* Cd₂HgSSe₂ (I4̄m2): r²SCAN electron effective mass 0.06 m0